{"formula": "VCrB₂", "sg": "Amm2", "case": "molybdenum-on-vanadium substitution, 1 in every 7 substituted", "xc": "r²SCAN-L", "density of states within about 0.4 eV of the Fermi level [states/eV per atom]": 0.552}
{"formula": "FrAlGe", "sg": "P4/nmm", "case": "silicon-on-germanium substitution, 1 in every 8 substituted", "xc": "HSE06", "remark": "doubtful", "density of states within about 0.4 eV of the Fermi level [states/eV per atom]": 0.099}
{"formula": "Zr5Ru6Al", "sg": "Immm", "case": "neutral Ru-on-Zr antisite (site 3 of 3), 24-atom cell", "xc": "PBEsol", "density of states within about 0.4 eV of the Fermi level [states/eV per atom]": 0.524}
{"formula": "ScHf₂Al₉", "sg": "P4/mmm", "xc": "AM05", "density of states within about 0.4 eV of the Fermi level [states/eV per atom]": 0.378}